Calculated properties

PdSiB2O6 (I-42d) by r2SCAN+rVV10 → calculated smallest valence-to-conduction band separation at the same k-point 2.01 eV
SiOSe3 (P31) by r2SCAN+rVV10 → incompressibility 11 GPa
Ag3NbS4 (Pmn21) by DFT (r2SCAN) → ΔH_f -0.55 eV per atom
LuTi2O5F (Pnma, #62) by hybrid DFT (HSE06) → net spin moment 0.00 μ_B/atom
La3SnN (P63/mmc) by DFT (r2SCAN) → modulus of rigidity 39 GPa, Young's modulus (Y) 98 GPa
Ca15AgO16 (C2/m, #12) by r2SCAN0 → average volume per atom 13.6 A^3/atom
La16In14SnRuO48 (P-1, #2) by HSEsol → ΔH_f -2.66 eV per atom
FeB-type HfSi by DFT (r2SCAN) → average energy of a set of vacancies 2.31 eV
Zr2AgH3 (P4/nmm, #129) by DFT (r2SCAN) → average volume per atom 11.6 A^3/atom
Sr6Pb2O (Fm-3m) by DFT (r2SCAN) (remark: with most of the surface rearranged) → weighted surface energy of the Wulff shape 0.52 J/m^2, area fraction of the dominant facet family in the Wulff shape 92 %, flatness of the Wulff polyhedron 1, elongation of the Wulff shape 1, degree of sphericity of the equilibrium crystal habit 0.94, nanoparticle formation energy (size 5 nm) -0.959 eV per atom
RaB2O4 (0 0 1) surface (Pbcn, #60) by r2SCAN+rVV10 → γ_surf 0.36 J/m^2
MoGa3Al12Sb15P (R3m) by r2SCAN+rVV10 → average volume per atom 28.5 A^3/atom
Cd5Zn(OH)S5Cl (Pm, #6) by HSE06+D3 → calculated smallest valence-to-conduction band separation at the same k-point 2.41 eV, calculated E_g^SOC 2.39 eV
Ta2VN5 (Cmcm, #63) by hybrid DFT (HSE06) → calculated energy gap 1.52 eV
BaFe6Co6B6 (R-3m) by DFT (r2SCAN) → average volume per atom 10.6 A^3/atom
Cu16Zn8TiSi7Te16S16 (P2) by r2SCANh → calculated E_g^SOC 1.39 eV, theoretical density 5.12 g/cc, ΔE vs. competing phases 56 meV per atom